Simulation summary

| crystal | symmetry | case | method | remark | result |
|---|---|---|---|---|---|
| intermetallic Ca3Ag2Al | P4/mmm | - | MACE-MPA-0 (machine-learned potential) | - | atomic volume 25.7 Å^3/atom |
| ordered BaS0.5Se0.5 | P4/mmm | - | LDA | - | atomic volume 32.6 Å^3/atom |
| BiK2IO6 | Fm-3m | - | MACE-MPA-0 (machine-learned potential) | - | ΔHf -1.25 eV per atom |
| LiNbIrGa | F-43m | - | PET-MAD-S 1.6+D3(BJ) (machine-learned potential) | - | atomic volume 14.3 Å^3/atom |
| BaCaMo4O8 | Amm2 | +3.6% uniaxial strain along [001], other dimensions held | HSE | - | average DOS within approximately ±0.4 eV of the Fermi level 0.190 states/eV per atom; E(ε) − E(0) 16.86 meV atom⁻¹; stress along the uniaxial loading direction (positive for tension) 12.57 GPa |
| HgTi2I2Br2 | C2/m | - | GGA-PBEsol | doubtful: the gap is so narrow that the bands may be inverted | effective mass of electrons 0.99 m_0 |
| ordered Ga0.75Al0.25N | R3m | [11-20] axis strained uniaxially by +0.8% | PET-OMat-S (machine-learned potential) | - | E(ε) − E(0) 0.674 meV atom⁻¹; stress along the uniaxial loading direction (positive for tension) 2.304 GPa |
| intermetallic VAu3 | P4/mmm | - | HSE | not the ground state; doubtful | average DOS within approximately ±0.2 eV of the Fermi level 0.626 states/eV per atom; mean Fermi speed 5.098 10⁵ m/s; G_Hill 42.31 GPa; VRH-averaged elastic modulus E 116.8 GPa; single-crystal elastic constant C11 228.8 GPa; single-crystal elastic constant C12 120.7 GPa |
| NbSiAs | P4/nmm | (110) plane strained biaxially by -1% | r2SCAN+rVV10 | - | average DOS within approximately ±0.2 eV of the Fermi level 0.180 states/eV per atom; E(ε) − E(0) 4.447 meV atom⁻¹; average of the two in-plane principal stresses (tension taken as positive) -4.285 GPa |
| calcium magnesium telluride Ca2MgTe3 | P-3m1 | - | r²SCAN | - | effective mass of electrons 0.39 m_0 |
| intermetallic Ni5Ag | P4/mmm | - | GGA-PBEsol | - | ΔHf 0.12 eV per atom |
| zinc nickel silicide ZnNi2Si2 | I4/mmm | - | r²SCAN | - | ρ_calc 5.951 g/cm³; average nearest-neighbour interatomic distance 2.384 Å; unit cell dimension a 3.664 Å; cell parameter along the c axis 9.931 Å; mean Zn-site bond distance (CN = 16) 2.957 Å |
| intermetallic CuAg3Zn4 | P4/mmm | - | GGA-PBEsol | without LO-TO splitting | top zone-centre optical mode 192 cm-1 |
| calcium tin lead sulfide Ca3Sn2PbS6 | C2/m | - | GGA-PBEsol | without LO-TO splitting | top zone-centre optical mode 232 cm-1 |
| aluminum telluride | Cc | - | LDA | - | atomic volume 30.6 Å^3/atom |
| intermetallic Mg4RhCu3 | P4/mmm | - | GGA-PBEsol | - | atomic volume 14.9 Å^3/atom |